Simulation summary

Cd₄Se₃Te [P3m1, no. 156], P-on-Se substitution (site 1 of 6), on 1 of 18 sublattice sites
functional: DFT-HSE06
remark: doubtful
computed largest gap near EF: 1.172 eV